First-principles data

Q: What does DFT (r2SCAN) give for an O atom (neighbours Ga at 1.85 Å (which has 4 O), Ga at 1.90 Å (3 O), Ga at 1.90 Å (4 O); 2.47 Å from the defect) at an O vacancy holding one H (charge +1; as H on metal; the missing O was bonded to 3 Ga; nearest metals Ga at 1.8 Å, Ga at 2.0 Å, Ga at 2.3 Å, Ga at 3.3 Å and Zn at 3.4 Å) in amorphous Ga-Zn oxide (Ga:Zn = 2:1) (remark: such values missed their lab check; a learned potential made the glass)?
A: The ¹⁷O C_Q is 5.77 MHz and the η_Q is 0.12.

Q: What does LAK on r2SCAN geometries give for an O atom (bonded to 1 In, 1 Ga and 2 Zn; 3.01 Å from the defect) at interstitial H (charge -1; as H on metal; nearest metals Zn at 1.7 Å, Zn at 1.9 Å, Zn at 2.1 Å, Ga at 2.7 Å and Zn at 2.7 Å) in low-density a-InGaZnO4 (ρ = 5.53 g/cm³) (remark: such values missed their lab check; a learned potential made the glass; usually not the lowest form at this charge)?
A: The ¹⁷O C_Q is 3.16 MHz.

Task: estimate the DFT (r2SCAN) result for an O atom (bonded to 1 In and 3 Zn at 1.92 to 2.12 Å) in amorphous In-Ga-Zn-O (In:Ga:Zn = 2:1:2) (defect-free, melt-quenched sample 2) (remark: such values missed their lab check; a learned potential made the glass).
Answer: ¹⁷O C_Q 1.79 MHz and η_Q 0.66

Q: What does DFT (r2SCAN) give for an O atom (bonded to 2 Ga and 1 Zn; 2.66 Å from the defect) at an O vacancy (charge +2; the missing O was bonded to 2 In and 1 Ga; nearest metals In at 2.2 Å, Ga at 2.5 Å, In at 2.5 Å, Zn at 3.4 Å and In at 3.9 Å) in amorphous In-Ga-Zn-O (In:Ga:Zn = 1:1:2) (remark: such values missed their lab check; a learned potential made the glass; includes a lasting rearrangement of the glass)?
A: The ¹⁷O C_Q is 4.90 MHz and the η_Q is 0.50.

Q: What does LAK on r2SCAN geometries give for an O atom (neighbours Zn at 1.90 Å (which has 3 O), Ga at 2.02 Å (5 O), Ga at 2.13 Å (5 O), In at 2.19 Å (6 O); 3.63 Å from the defect) at interstitial H (charge -1; as H on metal; nearest metals Ga at 1.6 Å, Ga at 2.4 Å, Zn at 2.4 Å, Ga at 2.8 Å and Zn at 2.9 Å) in amorphous In-Ga-Zn-O (In:Ga:Zn = 1:3:2) (remark: such values missed their lab check; a learned potential made the glass; usually not the lowest form at this charge; includes a lasting rearrangement of the glass; the sign means little, as η is near 1)?
A: The ¹⁷O C_Q is -1.78 MHz and the η_Q is 0.92.

Task: estimate the DFT (r2SCAN) result for an O atom (bonded to 4 In; 2.91 Å from the defect) at an O vacancy (charge 0; the missing O was bonded to 3 In and 1 Ga; nearest metals Ga at 1.6 Å, In at 1.8 Å, In at 2.4 Å, In at 2.7 Å and In at 3.4 Å) in amorphous In-Ga-Zn-O (In:Ga:Zn = 3:1:1) (remark: such values missed their lab check; a learned potential made the glass).
Answer: ¹⁷O C_Q 3.89 MHz and η_Q 0.66

Q: What does DFT (r2SCAN) give for an O atom (bonded to 1 In and 2 Ga; 2.79 Å from the defect) at interstitial H (charge -1; as a hydroxyl; nearest metals Ga at 2.5 Å, In at 2.6 Å, Ga at 2.7 Å, In at 2.7 Å and In at 3.5 Å) in amorphous indium gallium oxide with an atomic In:Ga ratio of 1:2 (remark: such values missed their lab check; a learned potential made the glass; metals trap two of the electrons, and in HSE06 such forms are almost never as stable as charge +1; includes a lasting rearrangement of the glass)?
A: The ¹⁷O C_Q is 5.38 MHz and the η_Q is 0.56.

Q: What does HSE06 on r2SCAN geometries give for an O atom (bonded to 4 In; to 3 In without the defect; 3.73 Å from the defect) at an O vacancy holding one H (charge +1; as H on metal; the missing O was bonded to 3 In; nearest metals In at 1.9 Å, In at 2.2 Å, In at 2.8 Å, In at 3.3 Å and In at 3.6 Å) in amorphous In-Ga-Zn-O (In:Ga:Zn = 10:1:1) (remark: such values missed their lab check; a learned potential made the glass)?
A: The ¹⁷O C_Q is -2.77 MHz.

Q: What does LAK on r2SCAN geometries give for an O atom (bonded to 3 In and 1 Zn; 3.55 Å from the defect) at interstitial H (charge -1; as a hydroxyl; nearest metals In at 2.4 Å, Zn at 2.5 Å, In at 2.5 Å, In at 2.8 Å and In at 2.9 Å) in amorphous In-Ga-Zn-O (In:Ga:Zn = 4:1:1) (remark: such values missed their lab check; a learned potential made the glass; metals trap two of the electrons, and in HSE06 such forms are almost never as stable as charge +1; includes a lasting rearrangement of the glass)?
A: The ¹⁷O C_Q is 2.38 MHz.

Task: estimate the LAK on r2SCAN geometries result for an O atom (bonded to 1 In and 2 Ga; 3.57 Å from the defect) at an O vacancy holding two H (charge 0; as two H on metals; the missing O was bonded to 1 In, 1 Ga and 2 Zn; nearest metals In at 1.9 Å, Ga at 2.0 Å, Zn at 2.1 Å, Zn at 2.2 Å and Zn at 3.6 Å) in amorphous In-Ga-Zn-O (In:Ga:Zn = 2:1:1) (remark: such values missed their lab check; a learned potential made the glass; the sign means little, as η is near 1).
Answer: ¹⁷O C_Q -4.17 MHz

Q: What does DFT (r2SCAN) give for an O atom (bonded to 4 In at 2.06 to 2.54 Å) in amorphous In-Ga-Zn-O (In:Ga:Zn = 3:2:1) (defect-free, melt-quenched sample 2) (remark: such values missed their lab check; a learned potential made the glass)?
A: The ¹⁷O C_Q is 2.51 MHz and the η_Q is 0.57.

Q: What does LAK on r2SCAN geometries give for an O atom (bonded to 3 Zn; 2.91 Å from the defect) at an O vacancy holding one H (charge -1; as H on metal; the missing O was bonded to 4 Zn; nearest metals Zn at 1.3 Å, Zn at 1.7 Å, Zn at 1.7 Å, Zn at 2.8 Å and In at 3.3 Å) in amorphous indium zinc oxide with an atomic In:Zn ratio of 1:3 (remark: such values missed their lab check; a learned potential made the glass; it may ionize in a larger cell; metals trap two of the electrons, and in HSE06 such forms are almost never as stable as charge +1; includes a lasting rearrangement of the glass)?
A: The ¹⁷O C_Q is -2.59 MHz.

Task: estimate the HSE06 on r2SCAN geometries result for an O atom (bonded to 1 In and 3 Zn; 3.80 Å from the defect) at an O vacancy holding two H (charge 0; as two H on metals; the missing O was bonded to 3 In; nearest metals In at 2.0 Å, In at 2.3 Å, In at 2.8 Å, Zn at 3.5 Å and Zn at 3.6 Å) in amorphous indium zinc oxide with an atomic In:Zn ratio of 1:5 (remark: such values missed their lab check; a learned potential made the glass).
Answer: ¹⁷O C_Q -2.33 MHz